Simulation summary

crystal & space group & system & method & remark & result \\
\hline
θ-aluminum oxide & - & vacancy-mediated C diffusion on the O sublattice, neutral charge state & RPA+ on r²SCAN's orbitals & r2SCAN's barrier changed by +0.39 eV from the smaller supercell to the larger, so it may not be converged in the cell's size; this method missed its lab check & migration energy along the [0 1 0] direction 3.52 eV \\
La2CdCl8 & C2/m & - & r²SCAN+rVV10 & - & ΔE$_{hull}$ 55 meV per atom; cohesive energy of the solid 4.27 eV atom⁻¹; density 3.82 g/cm^3 \\